r²SCAN run on Cs2H2SSe (No. 2) finished: maximum first-shell S–neighbour separation r_max = 1.343 angstrom
HSE run on TaCuSi (No. 194) finished: minimum optical phonon frequency ω_min at the Γ point (imaginary modes negative) = 120.2 cm^-1
DFT-LDA run on Ca3SeTe2 (P-3m1) finished: bulk elastic modulus = 48 GPa
PET-OMat-S (machine-learned potential) run on TiCo2Al2 (No. 160) (remark: without LO-TO splitting) finished: highest Γ-point phonon frequency = 334 cm^-1
HSE06+D3(BJ) run on SbS2H (No. 160) finished: atomic volume = 15 Å³ per atom
r2SCANh run on Cd5BeS3Te3 (No. 8), -2.4% biaxial strain parallel to (001) finished: calculated minimum direct band gap = 1.675 eV
r²SCAN run on Ga3B2SbN3As3 (No. 157), at p = 1.5 GPa finished: atomic volume = 15 Å³ per atom
AM05 run on In3Ag2Co2Sb3 (No. 156) finished: calculated energy band gap = 0.0 eV
HSE run on CoSc2O (No. 166) finished: E_f = -1.4 eV atom⁻¹
MACE-MPA-0 (machine-learned potential) run on MnCo2Ga3 (No. 123) finished: atomic volume = 13 Å³ per atom
MGGAC run on double perovskite Ba2MgUO6, +2% biaxial strain parallel to (111) finished: calculated minimum direct band gap = 2.033 eV
PET-OMAD-S (machine-learned potential) run on ordered WAl0.5In0.5S4 (No. 8) finished: G_H = 33.77 GPa, E_Hill = 84.15 GPa, polycrystalline Poisson's ratio ν (Hill average) = 0.246, polycrystalline longitudinal elastic wave velocity v_l = 4.239 km s⁻¹, polycrystalline transverse sound velocity = 2.461 km s⁻¹, Debye temperature from elastic wave velocities = 304.6 K
GGA-PBEsol run on PdPt6 (C2/m) finished: mean density of states in a window of roughly ±0.2 eV centred on E_F = 1.788 states/eV per atom
SOGGA11 run on Ce3Ni2B2N3 (No. 139), +1% biaxial strain parallel to (001) finished: mean density of states in a window of roughly ±0.2 eV centred on E_F = 1.145 states/eV per atom
HSE run on Y6Sc2CN (No. 123) finished: mean density of states in a window of roughly ±0.2 eV centred on E_F = 0.901 states/eV per atom
EAM (force field) run on Fe3Co3Cu4 (No. 156) finished: minimum optical phonon frequency ω_min at the Γ point (imaginary modes negative) = 29.81 cm^-1
HSE run on Cs4BeAs2 (No. 166) finished: atomic volume = 44 Å³ per atom
r²SCAN run on ordered In0.5Ga0.5As0.5Sb0.5 (No. 123), at p = 1 GPa finished: ΔV/V_0 = -1.449 %
BLYP+D3(BJ) run on Ba4Zn2PNAs2 (No. 6), -1% biaxial strain parallel to (001) finished: orientationally averaged effective hole mass (harmonic average) = 0.270 m0
HSE run on carbon diselenide (CSe2) (No. 164) (remark: doubtful: it includes the strain energy of another functional's geometry) finished: ΔE relative to Pbcn = 881.9 meV per atom
HSE06+D3(BJ) run on Nb4Se3S5 (Cm), Cm order with 50% unlike pairs finished: mean density of states in a window of roughly ±0.4 eV centred on E_F = 0.440 states/eV per atom
HSE run on ordered LiSn0.5Ge0.5O2 (No. 8) (remark: doubtful) finished: CBM effective mass = 0.62 m0
DFT-LDA run on AuAg (P21/m) finished: mean density of states in a window of roughly ±0.2 eV centred on E_F = 0.251 states/eV per atom
MS0 run on NiCu4 (I4/mmm) finished: calculated energy band gap = 0.0 eV [experiment: Cu0.8Ni0.2 (alloy): band gap = 0 eV (metallic, no gap)]